Simulation summary

1. TiRu₂Al₅ (Cm): AM05 electronic density of states near the Fermi level (within about 0.2 eV) 0.599 states/eV per atom
2. Ta₂N (P3̄1m), +0.75% equibiaxial strain in (0001): LDA electronic density of states near the Fermi level (within about 0.2 eV) 0.349 states/eV per atom, elastic strain energy 2.058 meV per atom, direction-averaged in-plane stress σip (positive for tension) 3.629 GPa
3. Ca₂YPt₂PdGa₃ (Amm2), at p = 3 GPa: SCAN+rVV10 electronic density of states near the Fermi level (within about 0.2 eV) 0.493 states/eV per atom
4. B2 RhAl (Pm3̄m), +1.5% (001) biaxial strain, out-of-plane dimension fixed: mBEEF electronic density of states near the Fermi level (within about 0.2 eV) 0.287 states/eV per atom, Fermi velocity averaged over the Fermi surface 5.280 10⁵ m/s, elastic strain energy 8.135 meV per atom, direction-averaged in-plane stress σip (positive for tension) 7.236 GPa
5. La2PtLi (Pmc21): GGA-PBEsol electronic density of states near the Fermi level (within about 0.2 eV) 0.969 states/eV per atom
6. MnAu₂Ag₆ (P1̄), [100] axis strained uniaxially by +2%: GGA-PBEsol electronic density of states near the Fermi level (within about 0.2 eV) 0.344 states/eV per atom, spin polarization ratio near the Fermi energy -19.78 %, largest atomic spin magnetic moment 4.100 Bohr magnetons, elastic strain energy 1.329 meV per atom, stress along the uniaxial loading direction (positive for tension) 1.356 GPa
7. Y₂Pt₃PdGa₂ (P3m1): GGA-PBEsol electronic density of states near the Fermi level (within about 0.2 eV) 0.499 states/eV per atom
8. WRh2Al (P4/mmm), +1% biaxial strain in the (100) plane: GGA-PBEsol electronic density of states near the Fermi level (within about 0.2 eV) 0.336 states/eV per atom, Fermi velocity averaged over the Fermi surface 5.698 10⁵ m/s, elastic strain energy 4.285 meV per atom, direction-averaged in-plane stress σip (positive for tension) 5.025 GPa
9. Mo2Se (P-3m1): OFR2 electronic density of states near the Fermi level (within about 0.2 eV) 0.824 states/eV per atom
10. MnNi₂Co₃ (C2/m): GGA-PBEsol electronic density of states near the Fermi level (within about 0.2 eV) 1.646 states/eV per atom, spin polarization ratio near the Fermi energy -12.44 %, largest atomic spin magnetic moment 2.112 Bohr magnetons
11. PbGeSi3 (Imm2), on the lattice of SnGeSi3: WC electronic density of states near the Fermi level (within about 0.2 eV) 0.038 states/eV per atom
12. TaCo₄Au (F4̄3m), FM: r²SCAN electronic density of states near the Fermi level (within about 0.2 eV) 1.032 states/eV per atom, spin polarization ratio near the Fermi energy -65.87 %, largest atomic spin magnetic moment 1.763 Bohr magnetons
13. C15 HfW₂ (Fd3̄m): r²SCAN electronic density of states near the Fermi level (within about 0.2 eV) 0.366 states/eV per atom, isotropic shear modulus μ (Hill approximation) 103.3 GPa, modulus of elasticity (Hill average) 270.3 GPa, single-crystal elastic constant C11 353.7 GPa, single-crystal elastic constant C12 175.9 GPa, single-crystal elastic constant C44 114.2 GPa
14. LuNi₃Si₂ (P6/mmm), +1.5% equibiaxial strain in (0001): MGGAC electronic density of states near the Fermi level (within about 0.2 eV) 0.587 states/eV per atom
15. Ni2P (P42/mnm): LDA (VWN) electronic density of states near the Fermi level (within about 0.2 eV) 0.759 states/eV per atom
16. Y₂MnCo₃ (R3̄m): MS2 electronic density of states near the Fermi level (within about 0.2 eV) 0.763 states/eV per atom, spin polarization ratio near the Fermi energy -25.92 %, largest atomic spin magnetic moment 3.031 Bohr magnetons
17. Au₅Zn₃ (P4/mmm), at p = 5 GPa: LDA electronic density of states near the Fermi level (within about 0.2 eV) 0.239 states/eV per atom
18. Y2Cu2In (P4/mbm): r2SCAN-L electronic density of states near the Fermi level (within about 0.2 eV) 0.772 states/eV per atom
19. La₂TiZnTa₂O₂ (P4̄m2): HSE06 electronic density of states near the Fermi level (within about 0.2 eV) 0.873 states/eV per atom
20. Sn₂Te (Cmcm): HSE06 electronic density of states near the Fermi level (within about 0.2 eV) 0.063 states/eV per atom
21. V₂GaC MAX phase, +2% (0001) biaxial strain, out-of-plane dimension fixed: GGA-PBEsol electronic density of states near the Fermi level (within about 0.2 eV) 0.571 states/eV per atom, elastic strain energy 12.18 meV per atom, direction-averaged in-plane stress σip (positive for tension) 8.138 GPa
22. Ta5Ti3 (Im-3m): r²SCAN electronic density of states near the Fermi level (within about 0.2 eV) 1.695 states/eV per atom
23. Pd₅Hf (Cmmm): SOGGA electronic density of states near the Fermi level (within about 0.2 eV) 0.458 states/eV per atom
24. Ga₂STe₂ (R3̄m): r2SCAN+rVV10 electronic density of states near the Fermi level (within about 0.2 eV) 0.349 states/eV per atom